- monoclinic NbTe2(20-1) on trigonal SnS2(0001): r2SCAN+rVV10 (remark: this method failed a lab check: work of separation) ideal work of separation (W_sep) 0.29 J/m²
- orthorhombic Ta3S2(010) on η′-Cu6Sn5(001): r2SCAN+rVV10 ideal work of separation (W_sep) 0.66 J/m², minimum distance across the interface d_min 2.23 Å, contact potential difference V_CPD 0.47 eV
- Ta(110) on CaF2(111) (fluorite structure): r2SCAN+rVV10 (remark: this method failed a lab check: a work of adhesion's change between two substrates) separation work 0.59 J/m², Wad (capped at 2γ_metal) 0.59 J/m², wetting angle θ 143 °
- cubic SiGe(110) on rhombohedral KPrTe2(10-14): r2SCAN+rVV10 ideal work of separation (W_sep) 0.66 J/m², minimum distance across the interface d_min 2.64 Å, interface dipole 0.88 eV